Task: estimate the r²SCAN+D3(BJ)-ATM result for Ac$_2$NOCl [I$\bar{4}$m2].
Answer: computed band gap 1.37 eV

Q: What does DFT-PBEsol give for Sc$_4$AsSbBi$_2$ [P2/m] (remark: without LO-TO splitting)?
A: The highest zone-center phonon frequency is 252 cm-1.

Q: What does DFT-PBEsol give for Ba2FeTaO6 [Fm-3m] (on the lattice of Ba2AlTaO6)?
A: The net magnetic moment is 0.48 μB/atom.

Q: What does HSE12 give for Ba$_3$ZnCdSb$_4$ [Cm]?
A: The energy of mixing from Ba3Zn2Sb4 and Ba3Cd2Sb4 in the C2/m structure is 6.241 meV/atom.

Q: What does r²SCAN+D3(BJ) give for SeO2 [P42/mbc] (-2% biaxial strain in the (001) plane)?
A: The computed smallest direct gap is 4.253 eV.

Task: estimate the DFT-r2SCAN result for monoclinic Ag$_2$CO$_3$ (biaxially strained by -0.75% in the (010) plane) (remark: without LO-TO splitting).
Answer: highest zone-center phonon frequency 1516 cm-1

Q: What does DFT-r2SCAN give for Li$_2$YO$_6$I [R$\bar{3}$] (at 12 GPa)?
A: The change in volume is -8.337 %.

Q: What does DFT-HSE06 give for AlB3P2Sb2 [Cmm2] (at 12 GPa) (remark: without LO-TO splitting)?
A: The highest zone-center phonon frequency is 708 cm-1.